First-principles data

LiPbWF8 (I-4) was studied in r2SCAN+U, where its site moments (W) equals 0.50 μB. TiRuO4 (Cmmm) was studied in r2SCAN, where its interband ε2 (3 eV) equals 7.7 and its interband ε2 (5 eV) equals 6.2.